clean AlN(000-1)-(2×2) with Al adatoms, reaction Al(CH3)3(g) → Al(CH3)2* + CH3* (dissociative adsorption; Al(CH3)2 goes to the N rest atom and CH3 to the Al adatom) at an adatom and the nearest rest atom (bare Al and bare N), 1.00 nm² surface cell | RPBE//r²SCAN+rVV10 (remark: not checked against measurements; other bonds change too) | ΔE_rxn from the separated reactants to the product: -4.51 eV
elementary step SiHI2* → SiHI* + I* at the Co/Si-terminated (110) surface of CoSi2 | optB88-vdW//rev-vdW-DF2 (remark: not checked against measurements) | ΔE of reaction with adsorbates at infinite separation: -0.16 eV
hydroxylated monoclinic ZrO2(-111) surface bearing 4.5 bridging OH per nm², reaction O-H* + Ta(NMe2)5 → O-Ta(NMe2)4* + HNMe2 (first ligand exchange), 1.33 nm² supercell | r²SCAN+rVV10 (remark: not checked against measurements) | energy of reaction ΔEr (reactants and products both separated): -1.51 eV | E_rxn at the preferred site among those considered (non-interacting reactants to non-interacting products): -2.18 eV | reaction energy from isolated reactants to adsorbed products (before desorption): -2.41 eV | E_des of the gas-phase product: 0.90 eV
PSG with a 1:8 P:Si atomic ratio (modeled as Si32P4O74), reaction P=O + H2 → P(H)-OH of one molecule with one P=O bond, one site chosen for a low-lying TS, bond length 1.46 Å, attacked P neighbors: 4 O, double-bond O neighbors: 1 P | r²SCAN on r²SCAN+rVV10 geometries (remark: the same calculation in r2SCAN+rVV10 missed its lab check on reaction energies; the glass is a bond-switching model) | net reaction energy E_rxn (reference: molecule in vacuum and empty glass matrix, negative values favorable): 1.05 eV
the reaction CHNH* → HCN* + H* on Al-terminated D023-ZrAl3(110) | optB88-vdW//rev-vdW-DF2 (remark: not checked against measurements) | ΔE of reaction with adsorbates at infinite separation: 0.10 eV
(101) face of α-cristobalite (SiO2) bearing 4.9 single silanols (≡Si–OH) per square nanometre, reaction O-Mg(C5H5)* + N2H4 → O-Mg(NHNH2)* + CpH (co-reactant's ligand exchange; following O-H* + MgCp2 → O-Mg(C5H5)* + CpH; the grafted Mg is bonded to one O and one OH of the surface), 1.63 nm² supercell | HSE06-D3(BJ)//r²SCAN+rVV10 with a ωB97M-V cluster correction (remark: not checked against measurements; other bonds change too) | energy of reaction ΔEr (reactants and products both separated): 0.19 eV | reaction energy from isolated reactants to adsorbed products (before desorption): -0.53 eV | E_des of the gas-phase product: 0.73 eV
the reaction Si3H8* → SiH3SiHSiH3* + H* on Si-terminated IrSi(011) (axes b < a < c) precovered with 5.1 F per nm², 1.57 nm² cell | rev-vdW-DF2 (remark: not checked against measurements; an adsorbed state may be short-lived; it may split as it lands; a bond is so stretched that an adsorbate may be little more than its pieces) | ΔE of reaction with adsorbates at infinite separation: -1.92 eV
(2×1)-reconstructed Si(100) surface with each dimer atom capped by a single Cl, etch step (*Si)2(*SiCl)SiCl + HCl(g) → (*Si)2SiCl2 + *SiHCl (HCl breaking the Si-Si dimer bond; doped with As; As in place of a subsurface Si, two bonds from the site), 1.18 nm² surface cell | r²SCAN+rVV10 (remark: not checked against measurements; a state is metallic, and so sensitive to the k-mesh; for very heavy doping, and the dopant's effect is uncertain by about 0.1 eV) | reaction energy ΔEr (product relative to isolated reactants): -0.05 eV
the reaction SiClN(CH3)2* → SiN(CH3)2* + Cl* on Ni/Si-terminated NiSi(010) (axes b < a < c) | rev-vdW-DF2 (remark: not checked against measurements) | ΔE of reaction with adsorbates at infinite separation: 0.09 eV
OH* → H* + O* on C-precovered Rh(211) (7.5 C/nm²), surface cell area 1.07 nm² | r²SCAN+rVV10//rev-vdW-DF2 (remark: not checked against measurements; the surface itself rearranges; the search may have missed a lower arrangement of the layer; may include a further rebuilding of the surface; the slab's lower magnetic state isn't used) | ΔE of reaction with adsorbates at infinite separation: 0.02 eV
CH3OH* → CH3O* + H* step on the (0001) facet of Ru precovered with 2.9 TMM per nm², 1.02 nm² cell, tmm: trimethylenemethane | optB88-vdW//rev-vdW-DF2 (remark: not checked against measurements) | ΔE of reaction with adsorbates at infinite separation: -0.40 eV
non-crystalline Al2SiO5, reaction Al-O + HBr → Al-Br + H-O of one molecule with one Al-O bond, attack on the Al of one AlO5 unit, at a 1.92 Å bond selected for a low-lying TS and product, leaving O shared by 3 Al at 124° and 127° to that bond | r²SCAN on r²SCAN+rVV10 geometries (remark: the same calculation in r2SCAN+rVV10 missed its lab check on reaction energies; a learned potential made the glass; other bonds change too; the search is unsure in glasses with a metal) | net reaction energy E_rxn (reference: molecule in vacuum and empty glass matrix, negative values favorable): -0.51 eV
the reaction MoOF4* → MoOF3* + F* on Mo(321) | r²SCAN+rVV10//rev-vdW-DF2 (remark: this method puts whole depositions too far uphill) | ΔE of reaction with adsorbates at infinite separation: -1.63 eV
reaction Ir(MeCp)(cod)* → Ir(cyclo[CH2CH2CHCHCH2CHCHCH])(MeCp)* + H* on Ir(100), cod: 1,5-cyclooctadiene | optB88-vdW//rev-vdW-DF2 (remark: this method puts whole depositions too far uphill; an adsorbate's ring lies on the surface, and has nearly left its metal; close to its periodic image, so may depend on the cell's size) | ΔE of reaction with adsorbates at infinite separation: -3.14 eV
reaction Zr(N(CH3)2)3(Cp)* → Zr(cyclo[CCHCHCHCH])(N(CH3)2)3* + H* on Si-terminated ZrSi2(021) (axes c < a < b) | rev-vdW-DF2 (remark: this method puts whole depositions too far uphill) | ΔE of reaction with adsorbates at infinite separation: -1.14 eV
elementary step CH2C(C)CH2* → CH2C(C)CH* + H* at the Al/Ru-terminated (110) surface of RuAl | optB88-vdW//rev-vdW-DF2 (remark: not checked against measurements) | ΔE of reaction with adsorbates at infinite separation: 0.03 eV
the reaction Ni(CH3CH(CH2)CH3)Cl* + H* → NiCl* + CH3CH(CH3)CH3* on Al-terminated Ni2Al3(10-11) | RPBE//rev-vdW-DF2 (remark: this method puts whole depositions too far uphill) | ΔE of reaction with adsorbates at infinite separation: -0.25 eV
bare In0.5Ga0.5As(110) slab, etch step *Ga + *AsH2 + HBr(g) → *Ga-Br + AsH3(g) (HBr turning AsH2 into AsH3, with its Br going to Ga; once the site has reacted with 2 HBr), 1.46 nm² surface cell | RPBE//r²SCAN+rVV10 (remark: not checked against measurements; the alloy is an ordered stand-in) | energy of reaction for infinitely separated reactants and products: -0.36 eV | reaction energy from separated reactants to adsorbed products: 0.32 eV
surface decomposition of CH3NCH2* to CH3NCH* + H* on the Si termination of Mo5Si3(110) | optB88-vdW//rev-vdW-DF2 (remark: not checked against measurements) | ΔE of reaction with adsorbates at infinite separation: 0.17 eV
non-crystalline Zr2Al2O7, reaction Zr-O + HBr → Zr-Br + H-O of one molecule with one Zr-O bond, reacting bond 2.17 Å long, chosen for low transition-state and product energies, attacked atom Zr bonded to 7 O, leaving atom O bonded to 1 Al and 2 Zr, angles 99° and 138° to the bond | r²SCAN on r²SCAN+rVV10 geometries (remark: the same calculation in r2SCAN+rVV10 missed its lab check on reaction energies; a learned potential made the glass; other bonds change too; the search is unsure in glasses with a metal; the molecule falls apart with no barrier; the attacked bond doesn't fully break) | net reaction energy E_rxn (reference: molecule in vacuum and empty glass matrix, negative values favorable): 0.22 eV
CHOH* → HCO* + H* on Al/Cu-terminated η2-CuAl(001) (axes b < c < a) | RPBE//rev-vdW-DF2 (remark: not checked against measurements) | ΔE of reaction with adsorbates at infinite separation: -0.60 eV
the reaction Sc(CH3C(O)CHC(CH2)O)(acac)* → Sc(acac)* + CH3C(O)CHC(CH2)O* on Sc/Si-terminated ScSi(010) (axes c < a < b), acac: acetylacetonate | RPBE//rev-vdW-DF2 (remark: this method puts whole depositions too far uphill) | ΔE of reaction with adsorbates at infinite separation: 1.51 eV
H transfer to the surface (Si2H6* → SiH3SiH2* + H*) on the Si-terminated NiSi2(111) slab with a preadsorbed Ni layer of 15.6 atoms nm⁻², surface cell area 1.15 nm² | rev-vdW-DF2 (remark: not checked against measurements; the surface itself rearranges; an adsorbate has partly split) | ΔE of reaction with adsorbates at infinite separation: 0.23 eV
bare diamond(100) surface in its (2×1) symmetric-dimer reconstruction, etch step F2(g) → 2 F (each on 1 C) (F2 breaking its F-F bond), 1.01 nm² surface cell | rev-vdW-DF2//r²SCAN+rVV10 (remark: not checked against measurements; its electronic state is in doubt; r2SCAN+rVV10's magnetism here may be an artefact) | reaction energy ΔEr (product relative to isolated reactants): -6.66 eV
Br loss from MoO2Br2* to give MoO2Br* and Br* on the Si-terminated (112) facet of tetragonal-phase MoSi2 already carrying 12.1 O adatoms per nm², surface cell area 1.24 nm² | optB88-vdW//rev-vdW-DF2 (remark: this method puts whole depositions too far uphill; the surface itself rearranges; the layer rearranges into a higher form than its reference, and a lower one may exist; it may split as it lands; the layer has a lower arrangement that the search missed; may include a further rebuilding of the surface) | ΔE of reaction with adsorbates at infinite separation: -0.27 eV
the reaction Al(CH3CH(CH2)CH3)(hfac)* → Al(CH3CH(CH2)CH3)* + hfac* on Al/Cu-terminated θ-CuAl2(101), hfac: hexafluoroacetylacetonate | r²SCAN+rVV10//rev-vdW-DF2 (remark: this method puts whole depositions too far uphill; the surface itself rearranges) | ΔE of reaction with adsorbates at infinite separation: 0.83 eV
elementary step HfH(NH2)F* → HfH(NH2)* + F* at the Hf/N-terminated (100) surface of HfN | rev-vdW-DF2 (remark: this method puts whole depositions too far uphill) | ΔE of reaction with adsorbates at infinite separation: 0.34 eV
non-crystalline ZnSnO3, reaction Zn-O + H2 → Zn-H + H-O of one molecule with one Zn-O bond, one representative bond of length 1.99 Å between the attacked Zn (bound to 4 O) and the departing O (bound to 4 Zn, at 90°, 109° and 113° to the bond) | r²SCAN+rVV10 (remark: this method missed its lab check on reaction energies; a learned potential made the glass; other bonds change too; the search is unsure in glasses with a metal; reducing the cations instead may be far more favourable) | net reaction energy E_rxn (reference: molecule in vacuum and empty glass matrix, negative values favorable): 0.80 eV
GaAs(110) whose top Ga and As atoms carry one OH and one H respectively, etch step *Ga + *AsH2 + HBr(g) → *Ga-Br + AsH3(g) (HBr turning AsH2 into AsH3; once the site has reacted with 1 HBr), 1.35 nm² surface cell | rev-vdW-DF2//r²SCAN+rVV10 (remark: not checked against measurements; other bonds change too; the surface is metastable, as it has a lower form) | most favorable ΔEr among the sites examined, with reactants and products both at infinite separation: -0.26 eV
hydroxylated bixbyite In2O3(111), with 3.4 bridging OH per nm², reaction O-H* + InMe2(dmp) → O-InMe2* + NMe2Pr (first ligand exchange; dmp = 3-dimethylaminopropyl), 1.78 nm² cell | RPBE//r²SCAN+rVV10 (remark: not checked against measurements) | E_rxn (separated products vs. separated reactants): -0.43 eV | energy change from the separated reactants to the separated products, at the energetically preferred site found: -1.02 eV | reaction energy from separated reactants to adsorbed products, before desorption: -0.17 eV | desorption energy of the gas-phase product: -0.26 eV
amorphous Nb2O5, reaction Nb-O + H2S → Nb-SH + H-O of one molecule with one Nb-O bond, at one 3.39 Å bond picked for a low transition state, with the attacked Nb bonded to 5 O, and the leaving O to 2 Nb at angles of 113° and 134° to the bond | r²SCAN+rVV10 (remark: this method missed its lab check on reaction energies; a learned potential made the glass; other bonds change too; the search is unsure in glasses with a metal; the attacked bond doesn't fully break; counted from a lower form of the glass) | net reaction energy E_rxn (reference: molecule in vacuum and empty glass matrix, negative values favorable): -0.62 eV
otherwise H-saturated Ge(110), reaction SnCl3* + H* → SnCl2* + HCl(g) (elimination from an adsorbed fragment; the group's Cl leaves with the other site's H) at two bonded surface atoms (Ge-SnCl3 and Ge-H), 1.36 nm² surface cell | HSE06-D3(BJ)//r²SCAN+rVV10 (remark: not checked against measurements) | ΔEr at the best site identified, products at infinite separation: 1.06 eV